DFT results

CoTa8Se8 (space group Pnma) by r2SCAN meta-GGA → absolute local spin moment on Co including SOC 0.70 Bohr magnetons
monoclinic B1 Br3 Na1 (space group P2$_{1}$/c) by HSE06 hybrid DFT → calculated bandgap energy 5.59 eV
Fe3Al3Si2 (space group P-1) by r2SCAN meta-GGA → orbital-resolved DOS at E$_{F}$ for Fe 3d (eV⁻¹ per Fe atom) 0.60, orbital-resolved DOS at E$_{F}$ for Al 3p (eV⁻¹ per Al atom) 0.13, orbital-resolved DOS at E$_{F}$ for Si 3p (eV⁻¹ per Si atom) 0.096
tetragonal Au2 In1 La2 (space group P4/mbm) by r2SCAN meta-GGA → 400–700 nm absorption cross section per volume of a sphere in water in the small-particle limit 21 μm²/μm³, 700–1350 nm absorption cross section per volume of a sphere in water in the small-particle limit 5.9 μm²/μm³
tetragonal Pt5 W1 Zn4 (space group P4/mmm) by r2SCAN meta-GGA → avg. Bader charge (W) 1.00 e, avg. Bader charge (Pt) -0.71 e, avg. Bader charge (Zn) 0.64 e
monoclinic Co1 Cu3 O16 P4 (space group Pm) by r²SCAN+U → maximum spin moment within an atomic sphere 2.99 Bohr magnetons
orthorhombic Al4 La4 O15 Sr1 Ti1 (space group Cmmm) by r2SCAN meta-GGA → energy above the ground-state hull 9 meV/atom, cohesive energy 6.74 eV/atom, volumetric mass density 6.23 g/cm³
tetragonal Ge1 Mg2 Sc1 (space group P4/mmm) by r2SCAN meta-GGA → unscreened intraband plasma energy 4.82 eV, minimum Drude plasma frequency over polarization directions 4.32 eV, lowest volume plasmon energy E$_{p}$ 14.06 eV, fraction of incident sunlight absorbed by an opaque specimen 45 %, fraction of daylight transmitted by a 10-nm-thick film 22 %, spectral width of the hyperbolic regime 0.00 eV
SrMnNiP2 (space group I-4m2) by r2SCAN meta-GGA → plasma frequency ω$_{p}$ 3.45 eV, root mean square (RMS) electron velocity on the Fermi surface 4.90 ×10⁵ m/s, interconnect figure of merit ρλ 21.0 ×10⁻¹⁶ Ω m², ħω_p,min 2.90 eV, plasma frequency along the direction where it is highest 3.70 eV, ρλ product along the best axis 17.6 ×10⁻¹⁶ Ω m²
triclinic As2 Na1 Nb1 O7 (space group P1) by r2SCAN meta-GGA → energy separation between the two highest valence bands 0.52 eV
orthorhombic Ba2 Fe1 O5 Y1 (space group Cmc2$_{1}$) by r²SCAN+U shifted to the HSE06 gap → direct absorption onset at α = 1 μm⁻¹ 4.29 eV, calculated E$_{onset}$ − E$_{g}$ 0.08 eV, direct absorption onset at α = 10 μm⁻¹ 4.68 eV, direct absorption coefficient at 589 nm 0.00 per μm, ideal solar cell efficiency η (thickness L = 0.5 μm, direct absorption) 0.0 %
MoPd3Pt3 (space group P63/m) by r2SCAN meta-GGA → unscreened intraband plasma energy 2.51 eV, minimum Drude plasma frequency over polarization directions 2.32 eV, localised surface plasmon Q factor (−ε$_{1}$/ε$_{2}$) for 633 nm light 0.38, fraction of incident sunlight absorbed by an opaque specimen 30 %, fraction of daylight transmitted by a 10-nm-thick film 13 %, spectral width of the hyperbolic regime 0.00 eV
rhombohedral O8 Rb1 S2 Sb1 (space group R32) by r2SCAN meta-GGA → main component V$_{zz}$ of the EFG tensor at Rb 4.24 ×10²¹ V/m², electric field gradient asymmetry η at the rubidium nucleus 0.00, modulus of the rubidium nuclear quadrupole coupling e²Qq/h 13.7 MHz, highest zero-field quadrupole resonance frequency of the Rb nuclei 6.84 MHz, main component V$_{zz}$ of the EFG tensor at Sb -3.61 ×10²¹ V/m², electric field gradient asymmetry η at the antimony nucleus 0.00
LaOBr (space group P4/nmm) by r²SCAN shifted to the HSE06 gap → refractive index perpendicular to the c axis at 589 nm 2.08, RI at 589 nm (along c) 2.03; vs experiment: LaOBr (tetragonal, P4/nmm): refractive index = 2 (Tb- or Tm-doped phosphor)
monoclinic Bi1 In1 Na2 Se4 (space group P2/m) by r²SCAN+rVV10 → main component V$_{zz}$ of the EFG tensor at Bi 2.32 ×10²¹ V/m², electric field gradient asymmetry η at the bismuth nucleus 0.46, modulus of the bismuth nuclear quadrupole coupling e²Qq/h 23.7 MHz, highest zero-field quadrupole resonance frequency of the Bi nuclei 3.88 MHz, main component V$_{zz}$ of the EFG tensor at In 0.74 ×10²¹ V/m², electric field gradient asymmetry η at the indium nucleus 0.78
VRh2Pt (space group P4/mmm) by r2SCAN meta-GGA → optical reflectivity R at 450 nm 71 %, optical reflectivity R at 550 nm 71 %, optical reflectivity R at 633 nm 71 %, optical reflectivity R at 650 nm 71 %
monoclinic Au2 Bi1 Sn1 (space group Pm) by r2SCAN meta-GGA → formation energy per atom -0.03 eV/atom
BaYPdSe3 (space group P21/m) by r²SCAN+rVV10 → E$_{F}$-referenced center of mass of the occupied Se 4p partial DOS -2.82 eV
orthorhombic dititanium carbide (space group Pnma) by r2SCAN meta-GGA → real part of the dielectric function at 633 nm 3.6, imaginary dielectric function ε$_{2}$(633 nm) 13
Y3Ag4Ga4 (space group Immm) by r2SCAN meta-GGA → density of states at the Fermi energy 0.44 per eV per atom
monoclinic Ca2 Mg3 Si4 (space group C2/m) by r2SCAN meta-GGA → interband ε$_{2}$ averaged over 800–2500 nm 15
orthorhombic mercuric sulfide (space group Pmn2$_{1}$) by r²SCAN+rVV10 → effective mass of holes in the c direction 0.52 m₀, m$_{h}$* (∥ a) 0.69 m₀, m$_{h}$* (∥ b) 3.8 m₀
SrPr2Se4 (space group I-42d) by HSE06 hybrid DFT (remark: 4f levels left out) → calculated bandgap energy 2.51 eV
orthorhombic Fe1 La2 Mg4 Rh1 (space group Amm2) by r2SCAN meta-GGA → plasma frequency ω$_{p}$ 2.07 eV, root mean square (RMS) electron velocity on the Fermi surface 2.59 ×10⁵ m/s, interconnect figure of merit ρλ 32.4 ×10⁻¹⁶ Ω m², ħω_p,min 1.26 eV, plasma frequency along the direction where it is highest 2.90 eV, ρλ product along the best axis 17.2 ×10⁻¹⁶ Ω m²